First-principles data

fcc Au, Ca on a lattice site, dopant: Ca, 3.7%
functional: PBEsol
unit-cell parameter a: 4.100 angstrom
average of the 12 shortest interatomic distances from the doping site: 2.912 angstrom
ΔV/V (per-atom volumes): 1.358 %

Zr2TiPd2Ni2As4 [P1, #1], Se-for-As substitution (7-fold site), sublattice concentration 1/12
functional: r2SCAN
unit-cell parameter a: 3.845 angstrom
b-axis length: 6.460 angstrom
lattice parameter c: 7.379 angstrom
average of the 7 shortest interatomic distances from the doping site: 2.659 angstrom
ΔV/V (per-atom volumes): 0.380 %

B2 CoFe, Al-for-Co substitution, sublattice concentration 1/16
functional: PBEsol
unit-cell parameter a: 2.806 angstrom
average of the 8 shortest interatomic distances from the doping site: 2.477 angstrom
ΔV/V (per-atom volumes): 0.426 %

ordered Sc2In0.5Al0.5 [Amm2, #38]
functional: r2SCAN
unit-cell parameter a: 6.240 angstrom
b-axis length: 4.960 angstrom
lattice parameter c: 8.596 angstrom
density: 4.015 g/cm^3
average nearest-neighbor distance ⟨d_NN⟩: 2.923 angstrom
mean Al–neighbor distance (11 nearest neighbors): 3.117 angstrom

MgLaSn6 [P4/mmm]
functional: r2SCAN
unit-cell parameter a: 6.908 angstrom
lattice parameter c: 4.447 angstrom

Ru6IrAg [P4/mmm, #123], Pd-for-Ag substitution, sublattice concentration 1/4
functional: r2SCAN
unit-cell parameter a: 3.812 angstrom
lattice parameter c: 7.669 angstrom
average of the 12 shortest interatomic distances from the doping site: 2.703 angstrom
ΔV/V (per-atom volumes): -0.425 %

CaAl2Si2 [P6_3/mmc, #194], Ge-for-Si substitution, sublattice concentration 1/12
functional: r2SCAN
unit-cell parameter a: 4.142 angstrom
lattice parameter c: 14.27 angstrom
average of the 4 shortest interatomic distances from the doping site: 2.553 angstrom
ΔV/V (per-atom volumes): 0.197 %

Sr5Ir3O12 [P-62m, #189], Ru-for-Ir substitution, sublattice concentration 1/6
functional: r2SCAN
remark: doubtful: the cells may be in different spin or electronic states, so their differences needn't come from the stated change
unit-cell parameter a: 9.832 angstrom
lattice parameter c: 3.287 angstrom
average of the 6 shortest interatomic distances from the doping site: 2.035 angstrom
ΔV/V (per-atom volumes): 0.569 %